Simulation summary

1. clean diamond(001)-2×1, neutral Al atom on C's site, 1.01 nm² cell: HSE06-D3(BJ)//r2SCAN+rVV10 (remark: r2SCAN+rVV10 missed its lab check; includes a rearrangement of the surface; its electronic state is in doubt) segregation energy from the ninth to the third atomic layer (under a dimer row), negative if favourable -5.44 eV, E_seg, 9th → 4th layer, under a dimer row (negative if favorable) -1.14 eV